We ran r2SCAN+rVV10 on the ligand transfer F* + B(CH3)3 → CH3* + BF(CH3)2, which hands CH3 to a top Zr atom (originally bonded to 6 F) on β-ZrF₄ (1̄11) surface (1.80 nm² cell) and found that its interatomic C-Zr distance in the activated complex (bond made by the reaction) is 2.30 angstrom, its interatomic B-F distance in the activated complex (bond made by the reaction) is 1.43 angstrom, its boron-carbon distance in the transition-state geometry, for the bond that breaks is 2.39 angstrom, its fluorine-zirconium distance in the transition-state geometry, for the bond that breaks is 2.19 angstrom and its lower bound on the imaginary frequency of the transition state is 142 cm⁻¹.